{"formula": "parallel bilayer of HfSe2 on GaSe in AbbA AbC stacking", "case": "sites lettered from the bottom, anions in capitals, strained to a common lattice", "xc": "rev-vdW-DF2", "remark": "not checked against measurements; sensitive to the choice of valence shells", "energy difference from the AbbA BcA-stacked bilayer [meV per unit cell]": 73.56, "vertical separation between the closest atomic planes of neighboring layers [Å]": 3.737}
{"formula": "a parallel bilayer of PtS2 on GaS with its upper layer shifted 5/12 of the cell's long diagonal from AbbA AbC stacking", "case": "sites lettered from the bottom, anions in capitals, strained to a common lattice, AbbA BcA is at 1/3", "xc": "r2SCAN+rVV10", "remark": "not checked against measurements", "energy difference from the AbbA BcA-stacked bilayer [meV per unit cell]": 9.94, "vertical separation between the closest atomic planes of neighboring layers [Å]": 3.135, "electrostatic potential difference (vacuum above minus vacuum below) [mV]": -165.9}
{"formula": "parallel bilayer of CdI2-type CaCl2 on InSe midway between AbbA BcA and AbbA CaB stacking", "case": "sites lettered from the bottom, anions in capitals, strained to a common lattice", "xc": "rev-vdW-DF2", "remark": "not checked against measurements; sensitive to the choice of valence shells", "energy difference from the AbbA BcA-stacked bilayer [meV per unit cell]": 12.95, "vertical separation between the closest atomic planes of neighboring layers [Å]": 3.192}
{"formula": "parallel bilayer of SnS2 on GaS midway between AbbA BcA and AbbA CaB stacking", "case": "sites lettered from the bottom, anions in capitals, strained to a common lattice", "xc": "optB86b-vdW", "remark": "not checked against measurements; sensitive to the choice of valence shells", "energy difference from the AbbA BcA-stacked bilayer [meV per unit cell]": 15.69, "vertical separation between the closest atomic planes of neighboring layers [Å]": 3.181}